First-principles data

| Compound | Symmetry | System | Theory | Theoretical band gap [eV] |
|---|---|---|---|---|
| Y2CoMnO6 | P21/c | (010) surface, 8.3 Å film | r²SCAN | 0.00 |
| Nb-Co-Pb compound NbCoPb | F-43m | - | HISS | 1.27 |
| gadolinium diboride | - | (11-20) film, approximately 8 Å thick, with Y on the outermost Gd sites | HSE06 | 0.00 |
| Hf5N4 | I4/m | (001) surface, 9.1 Å film | HSEsol | 0.00 |
| V-Cr-Mn compound V4CrMn3 | P4/mmm | - | HSE06 | 0.00 |
| Pd-Ni compound PdNi | P3m1 | (11-20) facet, 6.6 Å thick | HSE06 | 0.00 |
| La-Ag compound La5Ag3 | P4/mmm | (1 1 0) facet, 8.0 Å thick | vdW-DF2 | 0.00 |
| BaCuSn | C2/m | (110) surface, 8.3 Å film | rMS-RPBEl | 0.00 |
| Au-Ag compound Au8Ag3 | - | (100) film, parent-cubic {510} orientation, thickness of about 13 Å, with replacement of the outermost gold by mercury | HSE06 | 0.00 |
| InAl4As4Sb | R3m | (11-20) surface, 6.2 Å film | HSE06 | 0.82 |
| As2CaP4Sr | P1 | - | r²SCAN | 0.71 |
| BaMoF6 (barium molybdenum fluoride) | - | (11-20) film, ≈11-Å-thick layer, indices in the ordered crystal's lattice basis | HISS | 2.02 |